Th2ReTc2Al (No. 63) by r2SCAN => net magnetization 0.00 μB/atom
RbCu4PoS2 (No. 123) by r2SCAN => net magnetization 0.00 μB/atom
Ta2BP (No. 194) by r2SCAN => net magnetization 0.00 μB/atom
Ra2SrCl6 (No. 174) by r²SCAN+rVV10 => net magnetization 0.00 μB/atom